{"formula": "4H-SiC", "case": "oxygen–oxygen complex (O_i–O_i), 4H polytype, charge 0, Cs symmetry, atom: the defect's O with the shorter distance to its nearest C, with 1 C and 1 Si as neighbours", "xc": "r2SCAN", "largest principal self-force constant with all other atoms frozen [eV/Å²]": 42.1, "second-largest eigenvalue of the single-atom Hessian (all other atoms frozen) [eV/Å²]": 28.6, "on-site force constant along the softest direction (all other atoms fixed) [eV/Å²]": 12.2}
{"formula": "α-Al2O3", "sg": "R-3c", "case": "carbon–carbon complex (C_Al–C_O), charge -1, C1 symmetry, atom: the other of the defect's two C, with 1 C and 3 Al as neighbours", "xc": "r2SCAN", "largest principal self-force constant with all other atoms frozen [eV/Å²]": 64.9, "second-largest eigenvalue of the single-atom Hessian (all other atoms frozen) [eV/Å²]": 28.4, "on-site force constant along the softest direction (all other atoms fixed) [eV/Å²]": 14.1}
{"formula": "low quartz (SiO2)", "case": "boron–phosphorus complex (B_Si–P_Si), charge +1, C1 symmetry, atom: the defect's B, with 4 O as neighbours", "xc": "r2SCAN", "largest principal self-force constant with all other atoms frozen [eV/Å²]": 21.1, "second-largest eigenvalue of the single-atom Hessian (all other atoms frozen) [eV/Å²]": 19.9, "on-site force constant along the softest direction (all other atoms fixed) [eV/Å²]": 18.0}
{"formula": "monoclinic HfO2", "sg": "P21/c", "case": "niobium–silicon complex (Nb_Hf–Si_Hf), charge +1, C1 symmetry, atom: the defect's Si, with 4 O as neighbours", "xc": "r2SCAN", "largest principal self-force constant with all other atoms frozen [eV/Å²]": 40.8, "second-largest eigenvalue of the single-atom Hessian (all other atoms frozen) [eV/Å²]": 37.1, "on-site force constant along the softest direction (all other atoms fixed) [eV/Å²]": 26.2}